First-principles data

With HSE06 ΔSCF, we obtain for a Hf atom (bonded to 6 O at 1.92 to 2.58 Å; 2.2 Å from the defect's centre; 4.7 Å into the amorphous HfO2 from the interface) at an O vacancy (charge +2; 5.5 Å into the amorphous HfO2 from the interface) in a stack of a-HfO₂/a-SiO₂ stack (remark: atoms' shifts narrowly missed their lab check; one small model of the interface; the frozen core made Hf's shifts 21% too large in test molecules) a Hf 4f core-electron binding energy shift (ΔCEBE), zeroed at the interior average of the amorphous HfO₂ film without the defect of 0.24 eV.
Calculations on Hᵢ-Hᵢ in monoclinic HfO₂ (P2₁/c) (charge 0, atom: Hf with 2 H at 2.03 to 2.09 Å and 7 O at 2.07 to 2.25 Å, 2.0 Å from the defect) with PBEsol ΔSCF on r²SCAN geometries (remark: such values missed their lab check, which had only other elements; the frozen core may make Hf's shifts 10 to 20% too large) yield a Hf 4f core-level shift relative to the perfect crystal of -0.03 eV.
With r²SCAN ΔSCF on HSE06 geometries, we obtain for a Hf atom (bonded to 8 O at 2.10 to 2.35 Å; 4.4 Å into the amorphous HfO2 from the interface) in a stack of amorphous HfO2 on amorphous In2O3 (remark: atoms' shifts narrowly missed their lab check; one small model of the interface; the frozen core made Hf's shifts 21% too large in test molecules) a Hf 4f binding energy shift relative to the average inside the amorphous HfO₂ of 0.10 eV.
With PBEsol ΔSCF on r²SCAN geometries, we obtain for F_{O}-Mg_{Hf} in monoclinic ordered Hf₀.₅Zr₀.₅O₂ (Pc) (polar orthorhombic phase, Hf and Zr in alternate (001) planes, charge -1, on the O site with 2 Hf at 2.04 to 2.13 Å and 1 Zr at 2.17 Å, atom: Hf with 6 O at 2.02 to 2.23 Å and 1 F at 2.25 Å, 2.3 Å from the defect) (remark: such values missed their lab check, which had only other elements; the frozen core may make Hf's shifts 10 to 20% too large) a Hf 4f core-level shift relative to the perfect crystal of 0.07 eV.
Calculations on a Hf atom (bonded to 6 O at 2.04 to 2.24 Å; 2.3 Å from the defect's centre; 3.7 Å into the amorphous HfO2 from the interface) at an O vacancy (charge +1; spin moment 1 μB; 4.1 Å into the amorphous HfO2 from the interface) in a stack of a-HfO₂/a-Al₂O₃ stack with r²SCAN ΔSCF on HSE06 geometries (remark: atoms' shifts narrowly missed their lab check; one small model of the interface; the mean of any spin-split line; includes a wider rearrangement of the stack; includes a move of the unpaired electrons, which photoemission may not show; the frozen core made Hf's shifts 21% too large in test molecules) yield a Hf 4f chemical shift relative to the same atom in the absence of the defect of -0.58 eV.
With r²SCAN ΔSCF on HSE06 geometries, we obtain for a Hf atom (bonded to 5 O at 1.92 to 2.19 Å; 0.5 Å into the amorphous SiO2 from the SiO2/HfO2 interface nearest the channel's upper face) in a stack of HfO2/SiO2 on Si(001) (model 2) (remark: atoms' shifts narrowly missed their lab check; one small model of the interface; a final state kept from drawing electrons into an empty level; the frozen core made Hf's shifts 21% too large in test molecules; includes this model's interface dipole) a Hf 4f binding energy shift relative to the average inside the amorphous HfO₂ of 0.82 eV.
Calculations on a Hf atom (bonded to 5 O at 1.95 to 2.41 Å and 1 N at 2.19 Å; 3.2 Å from the defect's centre; 2.3 Å into the monoclinic HfO2(010) from the electrode's outer plane) at an O vacancy (4.2 Å into the monoclinic HfO2(010) from the electrode's outer plane) in a stack of monoclinic HfO₂(010) slab contacted on both sides by TiN(001) with LAK ΔSCF on r²SCAN geometries (remark: atoms' shifts narrowly missed their lab check; one small model of the interface; the stack has a lower, rebuilt form; atoms move off their sites; without the defect, a final state screened by an electron from the metal, up to 1 eV under the poorly screened one; a final state screened by an electron from the metal, up to 1 eV under the poorly screened one; the frozen core made Hf's shifts 21% too large in test molecules) yield a Hf 4f chemical shift relative to the same atom in the absence of the defect of -0.16 eV.